Computed values

orthorhombic Zr2CuAl in Amm2, no. 38 by r2SCAN => average imaginary part of the interband relative permittivity (800–2500 nm) 32